Calculated properties

Nb2Te9 (space group P-1)
functional: r²SCAN+rVV10
κ_L along the highest-κ direction at 300 K (r2SCAN, BTE): 1.58 W m-1 K-1

MoIr7 (space group Fm-3m), (111) surface
functional: r2SCAN
specific surface energy: 2.5 J m⁻²

Pt2ThLi4 (space group P42/mnm)
functional: r²SCAN, intrinsic part, bands filled at 300 K
unconventional spin Hall conductivity (r²SCAN, spin polarisation along the spin flow): 173 ħ/e S/cm
spin-Hall conductivity (SHC) at the r²SCAN level: 679 ħ/e S/cm

(0001) LuYO4 surface (space group P3m1)
functional: r2SCAN
remark: may be polar
specific surface energy: 1.2 J m⁻²

InS (space group P63/mmc)
functional: r²SCAN+rVV10
volumetric mass density: 4.61 g/cm3
energy relative to the most stable decomposition products: 13 meV/atom
cohesive energy (E_coh): 3.55 eV/atom
lab value: InS (Pnnm): density = 5.18 g/cm³

Cr2PdO6 (space group Pnnm)
functional: r²SCAN+U with the gap of HSE06, with independent particles
k_film(248 nm): 1.52
film n at 248 nm: 2.61

ordered Mg0.25Cd0.25Zn0.5Se (space group I-42m)
functional: r²SCAN+rVV10
volume: 25 Å^3/atom

β-Cr2CaO4
functional: r2SCAN
volumetric mass density: 4.84 g/cm3
energy relative to the most stable decomposition products: -67 meV/atom
cohesive energy (E_coh): 5.64 eV/atom
lab value: density = 4.87 g/cm³ (β)

In2Ag5Cl12 (space group C2/m)
functional: HSEsol
volumetric mass density: 4.37 g/cm3
energy relative to the most stable decomposition products: 28 meV/atom

Rh2MnAl (space group Fm-3m)
functional: r2SCAN
net magnetic moment μ: 0.0 Bohr magnetons per atom

MgB9N (space group R-3m)
functional: a photodiode's simulation (drift-diffusion, with HSE06's gap and AMSET on r²SCAN's bands)
bandwidth-efficiency product (BEP): 0.00 GHz
QE at 580 nm: 0.00 %

In3CdAsTe4 (space group P1)
functional: r2SCAN
a-axis lattice thermal conductivity at 300 K (r2SCAN, phonon BTE): 2.92 W m-1 K-1
κ_L along b at 300 K (r2SCAN, phonon BTE): 3.28 W m-1 K-1
c-axis κ_lat at 300 K from first-principles Boltzmann transport (r²SCAN): 3.06 W m-1 K-1
phonon mean free path at 50% cumulative lattice thermal conductivity at 300 K (BTE, r2SCAN): 103.1 nm
isotopically pure average lattice thermal conductivity at 300 K (r2SCAN, BTE): 3.13 W m-1 K-1
proportion of heat-carrying phonon scattering due to four-phonon interactions in an r2SCAN BTE calculation at 300 K: 10.2 %

YLaO3 (space group Ibca)
functional: HSE06
calculated minimum direct band gap: 5.24 eV
calculated band gap with SOC: 5.22 eV
volumetric mass density: 5.55 g/cm3
energy relative to the most stable decomposition products: 32 meV/atom

InSbSe (space group P-3m1)
functional: r²SCAN+rVV10
net magnetic moment μ: 0.0 Bohr magnetons per atom

Sc4SiS2 (space group C2/m)
functional: r2SCAN
net magnetic moment μ: 0.0 Bohr magnetons per atom

ZnAs (space group Pbca)
functional: G0W0 from r²SCAN (with r²SCAN's spin-orbit coupling added)
smallest direct bandgap in single-shot GW (G₀W₀) with spin–orbit effects: 1.32 eV
calculated minimum direct gap minus fundamental gap from G0W0 with spin-orbit coupling: 0.45 eV